Computed values

an O vacancy with added F near the interface of amorphous Al2O3 on amorphous InGaZnO4, 0.7 Å into the amorphous InGaZnO4 from interface 2 by DFT (r2SCAN) (remark: one site in one model; a lower structure may be missing; not checked against measurements) -> energy gain on capture of a free F atom (positive if bound), Fermi level at the a-InGaZnO₄ valence band maximum 4.47 eV, energy released on binding a free F atom, with the Fermi level at mid-gap of amorphous InGaZnO₄ 5.22 eV, fluorine binding energy (positive when bound, relative to the free atom) for EF at the bottom of the conduction band of amorphous InGaZnO₄ 5.98 eV
N in place of O with additional F near the interface of amorphous SiO₂ atop amorphous InGaZnO₄ in model 2, d_int = 6.4 Å (in a-InGaZnO₄, from interface #1) by DFT (r2SCAN) (remark: one site in one model; its depth differs with its charge; not checked against measurements) -> binding energy of F relative to a free F atom (positive if bound), charge state -1 before and after binding 2.72 eV, energy released on binding a free F atom, with the Fermi level at mid-gap of amorphous InGaZnO₄ 3.25 eV, fluorine binding energy (positive when bound, relative to the free atom) for EF at the bottom of the conduction band of amorphous InGaZnO₄ 4.00 eV
O vacancy with added F near the amorphous Al₂O₃/amorphous InGaZn₄O₇ interface, d_int = 2.2 Å (in a-InGaZn₄O₇, from interface #1) by hybrid DFT (HSE06) (remark: one site in one model; not checked against measurements) -> binding energy of F relative to a free F atom (positive if bound), charge state +1 before and after binding 6.04 eV, fluorine binding energy (positive when bound, relative to the free atom) for EF at the bottom of the conduction band of amorphous InGaZn₄O₇ 5.20 eV